Crystal	Symmetry	System	Theory	Result	observed
alpha-silver gallium oxide	R$\bar{3}$m	gold on the silver site, on 1 of 7 sublattice sites	r2SCAN	a 2.986 Å; lattice parameter c 18.62 Å; ⟨d$_{NN}$⟩ (dopant site, 2-fold coordination) 2.043 Å; relative change in mean atomic volume 0.112 %	-
Heusler Rh$_{2}$CuSn	Fm$\bar{3}$m	ruthenium on the rhodium site, on 1 of 16 sublattice sites	r2SCAN	a 6.154 Å; ⟨d$_{NN}$⟩ (dopant site, 8-fold coordination) 2.661 Å; relative change in mean atomic volume 0.020 %	-
Ta2GaC MAX phase	P63/mmc	Sn substituting for Ga, 1 in 8	r2SCAN	a 3.117 Å; lattice parameter c 13.64 Å; ⟨d$_{NN}$⟩ (dopant site, 12-fold coordination) 2.994 Å; relative change in mean atomic volume 1.272 %	-
cubic hafnium(IV) nitride	I$\bar{4}$3d	molybdenum on the hafnium site, on 1 of 12 sublattice sites	r2SCAN	a 6.678 Å; ⟨d$_{NN}$⟩ (dopant site, 8-fold coordination) 2.286 Å; relative change in mean atomic volume -1.298 %	-
WMo$_{3}$S$_{6}$Te$_{2}$	Pm	-	r2SCAN+rVV10	a 5.614 Å; lattice parameter b 3.266 Å; lattice parameter c 13.15 Å	-
Sn$_{2}$Se$_{3}$Te	Pm	-	HSE06+D3	a 6.455 Å; lattice parameter b 3.893 Å; lattice parameter c 6.718 Å; calculated density 5.921 g/cm^3; average nearest-neighbor distance 2.736 Å; β (conventional cell) 90.07 deg	-
Mg$_{3}$Y$_{3}$AuCu$_{2}$	P$\bar{6}$2m	-	r2SCAN	a 7.472 Å; lattice parameter c 4.063 Å; calculated density 5.611 g/cm^3; average nearest-neighbor distance 2.868 Å; shortest nearest-neighbor distance 2.748 Å	-
TaS$_{2}$ (tantalum disulfide)	-	ultrathin sheet	r2SCAN	a 3.385 Å; thickness between the outermost atoms 3.024 Å	-
BaPtP$_{2}$	P2/m	-	r2SCAN	a 4.581 Å; lattice parameter b 3.920 Å; lattice parameter c 5.283 Å	-
CaRhSiN	P4/nmm	-	r2SCAN	a 3.888 Å; lattice parameter c 8.271 Å; calculated density 4.915 g/cm^3; average nearest-neighbor distance 2.005 Å; shortest nearest-neighbor distance 1.678 Å	-
Ba3W2O9	R-3c	Ga substituting for W, 1 in 4	HSE06	a 10.29 Å; lattice parameter c 13.81 Å; ⟨d$_{NN}$⟩ (dopant site, 3-fold coordination) 1.897 Å; relative change in mean atomic volume 0.567 %	-
TiCr$_{2}$	Fd$\bar{3}$m	-	r2SCAN	a 6.823 Å	a = 6.957 Å (α, C15, MgCu2 type)
RbLiCrO$_{4}$	P31c	chlorine on the oxygen site (5-fold site), on 1 of 24 sublattice sites	r2SCAN	a 5.417 Å; lattice parameter c 9.367 Å; mean dopant–nearest-neighbour distance 2.199 Å; relative change in mean atomic volume 3.976 %	-
Ga$_{2}$Te$_{5}$ (digallium pentatelluride)	I4/m	hafnium on the gallium site, on 1 of 8 sublattice sites	r2SCAN	a 8.148 Å; lattice parameter c 6.957 Å; ⟨d$_{NN}$⟩ (dopant site, 4-fold coordination) 2.756 Å; relative change in mean atomic volume 0.709 %	-
stannite-type Cu$_{2}$HgSiTe$_{4}$	-	ruthenium on the silicon site, on 1 of 5 sublattice sites	HSE06	a 6.156 Å; lattice parameter c 11.87 Å; ⟨d$_{NN}$⟩ (dopant site, 4-fold coordination) 2.524 Å; relative change in mean atomic volume -0.303 %	-
SrAu$_{2}$ZnGa	I$\bar{4}$m2	indium on the gallium site, on 1 of 5 sublattice sites	r2SCAN	a 4.385 Å; lattice parameter c 11.38 Å; ⟨d$_{NN}$⟩ (dopant site, 4-fold coordination) 2.751 Å; relative change in mean atomic volume 1.479 %	-
hexagonal La2O3	P-3m1	Si substituting for O (6-fold site), 16.7% Si	r2SCAN	a 3.942 Å; lattice parameter c 7.070 Å; ⟨d$_{NN}$⟩ (dopant site, 6-fold coordination) 3.348 Å; relative change in mean atomic volume 16.19 %	-
TiRhAl5	P4/mmm	-	r2SCAN	a 4.120 Å; lattice parameter c 6.587 Å	-
SrCaPd4Sn2	P-6m2	-	r2SCAN	a 4.592 Å; lattice parameter c 9.784 Å	-
Ga$_{7}$AlSb$_{8}$	Amm2	silicon on the gallium site (site 3 of 4), on 1 of 14 sublattice sites	r2SCAN	a 8.771 Å; lattice parameter b 8.765 Å; lattice parameter c 12.15 Å; ⟨d$_{NN}$⟩ (dopant site, 4-fold coordination) 2.642 Å; relative change in mean atomic volume 0.916 %	-
RhPd$_{3}$As$_{8}$	R$\bar{3}$	indium on the palladium site, on 1 of 6 sublattice sites	r2SCAN	a 8.579 Å; lattice parameter c 10.51 Å; ⟨d$_{NN}$⟩ (dopant site, 6-fold coordination) 2.717 Å; relative change in mean atomic volume 3.274 %	-
HfIrRhSn	I$\bar{4}$m2	-	r2SCAN	a 4.226 Å; lattice parameter c 7.517 Å	-
chalcopyrite CuBSe$_{2}$	-	-	r2SCAN	a 5.290 Å; lattice parameter c 9.664 Å	-
Fe6Co4PtNi	Amm2	-	PBEsol	a 2.690 Å; lattice parameter b 6.317 Å; lattice parameter c 16.10 Å	-
HfSn$_{2}$S$_{2}$Se$_{4}$	C2/m	-	HSE06+D3	a 19.51 Å; lattice parameter b 3.728 Å; lattice parameter c 6.326 Å; calculated density 5.745 g/cm^3; average nearest-neighbor distance 2.621 Å; β (conventional cell) 90.45 deg	-
Rb2NaCrF6	Fm-3m	Ba substituting for Rb, 1 in 6	r2SCAN	a 8.419 Å; ⟨d$_{NN}$⟩ (dopant site, 12-fold coordination) 2.884 Å; relative change in mean atomic volume 0.924 %	-
MgSiO3 post-perovskite	Cmcm	Sn substituting for Mg, 1 in 6	HSE06	a 2.723 Å; lattice parameter b 9.384 Å; lattice parameter c 6.753 Å; ⟨d$_{NN}$⟩ (dopant site, 8-fold coordination) 2.353 Å; relative change in mean atomic volume 6.768 %	-
MoSe$_{3}$ (molybdenum triselenide)	Cmcm	-	r2SCAN+rVV10	a 4.800 Å; lattice parameter b 16.51 Å; lattice parameter c 4.889 Å; calculated density 5.707 g/cm^3; average nearest-neighbor distance 2.387 Å; average distance between Mo and its 5 nearest neighbours 2.469 Å	-
zinc-blende boron phosphide	F$\bar{4}$3m	bromine on the phosphorus site, on 1 of 27 sublattice sites	r2SCAN	a 4.554 Å; ⟨d$_{NN}$⟩ (dopant site, 4-fold coordination) 2.253 Å; relative change in mean atomic volume 1.474 %	-
L10 AuCu	P4/mmm	molybdenum on the gold site, on 1 of 16 sublattice sites	r2SCAN	a 2.837 Å; lattice parameter c 3.596 Å; ⟨d$_{NN}$⟩ (dopant site, 12-fold coordination) 2.708 Å; relative change in mean atomic volume -0.330 %	-
Hf$_{2}$NiSi$_{3}$	Fmmm	germanium on the silicon site (site 1 of 2), on 1 of 18 sublattice sites	r2SCAN	a 7.256 Å; lattice parameter b 7.682 Å; lattice parameter c 13.30 Å; ⟨d$_{NN}$⟩ (dopant site, 3-fold coordination) 2.286 Å; relative change in mean atomic volume 0.439 %	-
hexagonal close-packed ruthenium	-	substitutional gallium dopant, on 1 of 36 sublattice sites	r2SCAN	a 2.703 Å; lattice parameter c 4.274 Å; ⟨d$_{NN}$⟩ (dopant site, 12-fold coordination) 2.707 Å; relative change in mean atomic volume 0.213 %	-